formula, space group, system, functional, remark, result
MgZnSe2, P-4m2, "Re on Mg's site, an ordered alloy", r2SCAN+rVV10 with HSE06 band edges, "spin-orbit coupling matters here, and is left out; less sure for a partly filled d or f shell; a charge may not be stable; an unsure finite-size correction; the host's gap may be too narrow", trap level Et − Ev (3+/2+) 0.28 eV; trap depth Ec − Et (3+/2+) 2.66 eV
shorted capacitor of wurtzite Al₀.₆₇Sc₀.₃₃N (0001) on Pt(111) and under W(110), -, "8 cation planes thick, ordered alloy with zigzag chains of the rarer cation, fcc Pt and bcc W strained to fit the film, abrupt single-domain model, polarized away from the top interface", RPBE on r2SCAN+rVV10 geometries, not checked against measurements; an electrode reconstructed, internal electric field along the film normal (positive along the polarization) 6.4 MV/cm
"fluorinated monoclinic HfO2(001), with 7.6 bridging F per nm²", -, "recoil ejection of Hf from the surface, kick 50° from the outward normal at a random open azimuth to the Hf atom, which has 4 Hf-O and 2 Hf-F bonds to the surface and lies 1.13 Å below the highest atom, 1.06 nm² cell at 0 K", r2SCAN molecular dynamics, not checked against measurements, estimated outward kinetic energy Ek retained by HfO₂ after ejection by a recoil of 41.04 eV 3.99 eV; estimated outward kinetic energy Ek retained by HfO₂ after ejection by a recoil of 55.8 eV 9.39 eV
amorphous In-Zn oxide (In:Zn = 2:1), -, "O atom (bonded to 3 In and 1 Zn at 2.05 to 2.18 Å), defect-free, quenched sample 8", HSE06 on r2SCAN geometries, such values missed their lab check; a learned potential made the glass, nuclear quadrupole coupling constant C_Q of ¹⁷O -1.17 MHz
zincblende Si₀.₅Ge₀.₅, "F4̄3m, no. 216", "P–P complex (PGe–PSi), an ordered alloy, charge +1, C3v symmetry, atom: the defect's P nearest to Ge, with 3 Ge and 1 P as neighbours", r2SCAN, -, highest local vibrational mode (LVM) frequency with only this atom allowed to move 317 cm⁻¹; Einstein wavenumber along the intermediate principal axis (all other atoms fixed) 317 cm⁻¹; Einstein wavenumber along the softest principal axis (all other atoms fixed) 211 cm⁻¹
Si_Mo with an adjacent S vacancy in freestanding single-layer 2H-MoS₂, -, -, HSE06, "a lower bound, as the guest's own compounds aren't counted; not checked against measurements", "formation energy in charge state 0, Mo-rich conditions, with Si in equilibrium with diamond-structure Si 3.84 eV; formation energy in charge state 0, S-rich conditions, with Si in equilibrium with diamond-structure Si 2.38 eV"
ordinary Si-N bond near the interface of Si₃N₄ with Si(001), -, "0.5 Å into the Si from interface 1, total charge 0, reaction: among the atoms of Si-N + HF, a step that breaks F-H and forms Si-F and N-H", r2SCAN, one path at one site in one model; not checked against measurements, relative energy of the initial state (zero: separated neutral site and HF gas molecule) -0.05 eV; relative energy of the final state (zero: separated neutral site and HF gas molecule) -0.19 eV
amorphous SiO₂ with 4.1 OH/nm², -, "band of the O-H stretch of hydrogen-bonded OH bonded to Hf (one mode per cell) at the reacting site before the step O-H* + O-Hf(OH)3* → (O)2Hf(OH)2* + H2O (earlier: HfCl4 binds at O-H and loses Cl as HCl, then H2O replaces the grafted group's Cl with OH, releasing HCl (three times)), lateral cell size 1.5 nm²", r2SCAN+rVV10, "not checked against measurements; one small patch, and a learned potential made the glass", infrared band strength per cell for out-of-plane polarisation 64 km/mol
As vacancy near the heterointerface of Al₀.₂₅Ga₀.₇₅As grown pseudomorphically on GaAs(001), -, "5.0 Å into the Al0.25Ga0.75As from interface 1, at a site bonded to 1 Al + 3 Ga, Fermi level at the VBM of GaAs, against grey As", r2SCAN, one site in one model; not checked against measurements, defect formation energy in charge state +3 4.08 eV; defect formation energy in charge state +2 3.85 eV; defect formation energy in charge state +1 3.37 eV
alpha-alumina, -, "Re dopant on an Al site (ReAl), total magnetization (μB): 2 for q = 0, 1 for q = -1", HISS, such values missed their lab check, "vertical luminescence energy for conduction-band electron capture, initial defect charge 0 1.56 eV; vertical optical transition energy for electron ionization at q = -1 3.88 eV; Eem for hole capture at q = -1 (vertical, if radiative) 5.57 eV; vertical photoionisation energy for hole release from charge state 0 7.89 eV"
gaseous Al(vinyl)Cl2, -, name: dichloro(vinyl)aluminium, binary-encounter-Bethe (BEB) theory on G0W0 levels//ωB97X-D3(BJ), not checked against measurements, total ionisation cross section σ_ion for 12 eV electrons 0.194 Å²; total ionisation cross section σ_ion for 15 eV electrons 2.01 Å²; total ionisation cross section σ_ion for 20 eV electrons 5.59 Å²; total ionisation cross section σ_ion for 30 eV electrons 10.4 Å²; total ionisation cross section σ_ion for 50 eV electrons 14.0 Å²; total ionisation cross section σ_ion for 70 eV electrons 14.5 Å²
the reactant complex of the gas-phase protolysis Ta(CH3O)Br4 + CH3OH → Ta(CH3O)2Br3 + HBr, -, singlet, PBE0-D3(BJ)//ωB97X-D3(BJ), not checked against measurements, enthalpy relative to the separated reactants at 298 K -86.3 kJ mol⁻¹
C-type yttrium oxide, -, "Sc dopant on an Y site (ScY), charge +1, spin 1/2, on the Y site with 6 O at a mean 2.28 Å, about C1 symmetry, nucleus: Sc with 6 O at 2.07 to 2.29 Å, part of the defect, 2.29 Å from the atom with the most spin", HSE06, not checked against measurements, eQV_zz/h at the ⁴⁵Sc nucleus -23.2 MHz; asymmetry parameter η 0.15
amorphous oxide of In and Zn in the atomic ratio 5:1, -, "O atom (bonded to 3 In and 1 Zn; 3.19 Å from the defect) at an O vacancy holding one H (charge +1; as H on metal; the missing O was bonded to 3 In; nearest metals In at 2.1 Å, In at 2.3 Å, In at 2.4 Å, Zn at 3.1 Å and In at 3.8 Å)", r2SCAN, "not checked against measurements; a learned potential made the glass; without the cell's charged background, about 0.2 eV higher per unit of positive charge; with the core hole its sign may differ", "initial-state oxygen 1s core-electron binding energy minus its mean value in the film without defects -0.07 eV; ΔEB(O 1s, initial state) with respect to the same site in the defect-free cell 0.04 eV"
ZrSiO4, I41/amd, "Al on Si's site next to Al on Si's site, charge -1, spin 1/2, about Cs symmetry, nucleus: Zr with 8 O at 2.11 to 2.34 Å, 2.34 Å from the atom with the most spin", DD-PBE0 on HSE06 geometries, this charge is never the stable one; the isotropic part is numerically unsure by about 3 MHz; the isotropic part lacks core polarization, ⁹¹Zr isotropic hyperfine coupling constant 6.51 MHz
MoSi₂ (molybdenum disilicide), "I4/mmm, no. 139", "vacancy-mediated Y diffusion, occupying the Mo lattice site, associated with a missing Mo atom", r2SCAN, this method missed its lab check; may not be converged with the cell's size; an upper bound, diffusion activation energy at constant vacancy concentration 5.07 eV